Formula; Symmetry; Case; Theory; Remark; Result
Al₇BN₈; Cm; Ruᵢ, atomically ordered alloy, growth limit most favourable to defect formation, ruthenium chemical potential of 0 eV measured from the element; r2SCAN with HSE06 band edges; "a lower state may be missing; not checked against measurements"; "defect formation energy ΔH_D,q (q = +2, E_F = E_V) 0.48 eV; defect formation energy ΔH_D,q (q = +1, E_F = E_V) 2.65 eV; defect formation energy ΔH_D,q (q = 0, E_F = E_V) 4.79 eV; defect formation energy ΔH_D,q (q = -1, E_F = E_V) 8.32 eV; defect formation energy ΔH_D,q (q = -2, E_F = E_V) 12.96 eV; formation energy with the Fermi level at midgap 4.79 eV"
tetragonal perovskite BaTiO₃; -; Li_Ba, under the most favourable growth conditions for the dopant, Δμ_Li = -3 eV and Δμ_Ba = -5.78 eV relative to the elemental phases; r2SCAN with HSE06 band edges; "the perfect host is probably unstable at 0 K; not checked against measurements"; "defect formation energy ΔH_D,q (q = +1, E_F = E_V) 1.85 eV; defect formation energy ΔH_D,q (q = -1, E_F = E_V) 2.84 eV; formation energy with the Fermi level at midgap 1.19 eV"